DFT results

ordered Ga₀.₈₇₅Al₀.₁₂₅Sb (space group #216), n-type carriers by r²SCAN + spin-orbit coupling (remark: The undoped crystal's own electrons and holes change the coefficient by 10 μV/K or more up to 10¹⁸ per cm³ at 600 K and up to 10¹⁹ at 900 K, and the second set's often at heavier doping and lower temperature too. Those values hang on the gap, and on giving electrons and holes the same relaxation time. r2SCAN usually makes a gap too narrow. HSE06 gives these bands a gap of 0.76 eV) => thermoelectric power (TEP) at 600 K with doping of 1e+18 per cubic centimetre -376 μV/K, thermoelectric power (TEP) at 600 K with doping of 1e+19 per cubic centimetre -257 μV/K, thermoelectric power (TEP) at 600 K with doping of 1e+20 per cubic centimetre -128 μV/K